DFT results

| Crystal | Symmetry | Functional | Volume from machine-learning force field relaxation without DFT refinement [Å³ per atom] | ΔEf (MLIP-only relaxation) [eV/atom] | Energy above the hull after geometry optimization with a machine-learning force field alone [meV per atom] |
|---|---|---|---|---|---|
| La₂AlB₂N₃ | P2/m | a learned potential, which relaxed it where DFT didn't | 13.91 | -1.094 | 227 |
| KSb₂ (potassium antimonide) | Fd3̄m | a learned potential, which relaxed it where DFT didn't | 31.30 | -0.288 | 52 |